Simulation summary

r2SCAN meta-GGA run on HoIrSi3 (I4mm, no. 107) finished: ⟨q_Bader⟩(Ho) = 1.70 e, ⟨q_Bader⟩(Ir) = -2.76 e, ⟨q_Bader⟩(Si) = 0.35 e
r2SCAN meta-GGA run on Ni7Ge3 (C2/m, no. 12) finished: ⟨q_Bader⟩(Ni) = -0.07 e, ⟨q_Bader⟩(Ge) = 0.17 e
r²SCAN+rVV10 run on Mg5ZnCl12 (C2/m) finished: ⟨q_Bader⟩(Mg) = 1.74 e, ⟨q_Bader⟩(Zn) = 1.23 e, ⟨q_Bader⟩(Cl) = -0.83 e
r2SCAN meta-GGA run on Ce3Pb2Sn5 (Cmmm, no. 65) finished: ⟨q_Bader⟩(Ce) = 1.32 e, ⟨q_Bader⟩(Pb) = -0.39 e, ⟨q_Bader⟩(Sn) = -0.64 e
r²SCAN+rVV10 run on Ba3SrPt (C2/m, no. 12) finished: ⟨q_Bader⟩(Ba) = 0.68 e, ⟨q_Bader⟩(Sr) = 0.03 e, ⟨q_Bader⟩(Pt) = -2.06 e
r2SCAN meta-GGA run on FeRhSe4 (P2_1/c, no. 14) finished: ⟨q_Bader⟩(Fe) = 0.86 e, ⟨q_Bader⟩(Rh) = 0.30 e, ⟨q_Bader⟩(Se) = -0.29 e
r2SCAN meta-GGA run on Zr10MnSb5 (I422, no. 97) finished: ⟨q_Bader⟩(Zr) = 0.96 e, ⟨q_Bader⟩(Mn) = -1.02 e, ⟨q_Bader⟩(Sb) = -1.72 e
r2SCAN meta-GGA run on Sc3Fe2Zn (P4/mmm, no. 123) finished: ⟨q_Bader⟩(Sc) = 1.38 e, ⟨q_Bader⟩(Fe) = -1.39 e, ⟨q_Bader⟩(Zn) = -1.38 e
r2SCAN meta-GGA run on Ca2Zn12Al5 (R-3m, no. 166) finished: ⟨q_Bader⟩(Ca) = 1.35 e, ⟨q_Bader⟩(Zn) = -0.44 e, ⟨q_Bader⟩(Al) = 0.53 e
r2SCAN meta-GGA run on La2InSn5 (Pbam, no. 55) finished: ⟨q_Bader⟩(La) = 1.33 e, ⟨q_Bader⟩(In) = -0.21 e, ⟨q_Bader⟩(Sn) = -0.49 e
r²SCAN+rVV10 run on Tl4SIF (P2_1/m, no. 11) finished: ⟨q_Bader⟩(Tl) = 0.60 e, ⟨q_Bader⟩(S) = -1.01 e, ⟨q_Bader⟩(I) = -0.60 e, ⟨q_Bader⟩(F) = -0.79 e
r²SCAN+U run on CoMoF6 (R-3) finished: ⟨q_Bader⟩(Co) = 1.60 e, ⟨q_Bader⟩(Mo) = 2.66 e, ⟨q_Bader⟩(F) = -0.71 e
r2SCAN meta-GGA run on Li3GdSb2 (P-3m1, no. 164) finished: ⟨q_Bader⟩(Li) = 0.86 e, ⟨q_Bader⟩(Gd) = 1.63 e, ⟨q_Bader⟩(Sb) = -2.11 e
r2SCAN meta-GGA run on Sc6AuIn5 (Cmmm, no. 65) finished: ⟨q_Bader⟩(Sc) = 1.33 e, ⟨q_Bader⟩(Au) = -1.88 e, ⟨q_Bader⟩(In) = -1.23 e
r²SCAN+rVV10 run on C10H10Br2Cl4CuN2 (P-1) finished: ⟨q_Bader⟩(N) = -1.36 e, ⟨q_Bader⟩(H) = 0.22 e, ⟨q_Bader⟩(Cu) = 0.97 e, ⟨q_Bader⟩(C) = 0.21 e, ⟨q_Bader⟩(Br) = 0.00 e, ⟨q_Bader⟩(Cl) = -0.65 e
r2SCAN meta-GGA run on Y8IrPd2 (C2/m, no. 12) finished: ⟨q_Bader⟩(Y) = 1.17 e, ⟨q_Bader⟩(Ir) = -3.61 e, ⟨q_Bader⟩(Pd) = -2.89 e
r2SCAN meta-GGA run on V2Pd3Pt4 (C2/m, no. 12) finished: ⟨q_Bader⟩(V) = 1.38 e, ⟨q_Bader⟩(Pd) = -0.20 e, ⟨q_Bader⟩(Pt) = -0.54 e
r²SCAN+U run on CsK2Cu2F7 (I4/mmm, no. 139) finished: ⟨q_Bader⟩(Cs) = 0.91 e, ⟨q_Bader⟩(K) = 0.90 e, ⟨q_Bader⟩(Cu) = 1.44 e, ⟨q_Bader⟩(F) = -0.80 e
r2SCAN meta-GGA run on Ti3RhP2 (P-4m2, no. 115) finished: ⟨q_Bader⟩(Ti) = 1.37 e, ⟨q_Bader⟩(Rh) = -0.90 e, ⟨q_Bader⟩(P) = -1.60 e
r2SCAN meta-GGA run on Ac2PaNpN6 (P21/c) finished: ⟨q_Bader⟩(Ac) = 2.11 e, ⟨q_Bader⟩(Pa) = 2.53 e, ⟨q_Bader⟩(Np) = 2.42 e, ⟨q_Bader⟩(N) = -1.53 e
r2SCAN meta-GGA run on Cu2NiSnSe4 (C2) finished: ⟨q_Bader⟩(Cu) = 0.43 e, ⟨q_Bader⟩(Ni) = 0.58 e, ⟨q_Bader⟩(Sn) = 1.18 e, ⟨q_Bader⟩(Se) = -0.66 e
r2SCAN meta-GGA run on YBi(BO3)2 (R-3, no. 148) finished: ⟨q_Bader⟩(Y) = 2.33 e, ⟨q_Bader⟩(Bi) = 2.08 e, ⟨q_Bader⟩(B) = 2.41 e, ⟨q_Bader⟩(O) = -1.54 e
r²SCAN+U run on K4YPu3O12 (P-1) finished: ⟨q_Bader⟩(K) = 0.85 e, ⟨q_Bader⟩(Y) = 2.26 e, ⟨q_Bader⟩(Pu) = 2.66 e, ⟨q_Bader⟩(O) = -1.14 e
r²SCAN+rVV10 run on AuSbI4 (C2/c, no. 15) finished: ⟨q_Bader⟩(Au) = 0.00 e, ⟨q_Bader⟩(Sb) = 1.03 e, ⟨q_Bader⟩(I) = -0.26 e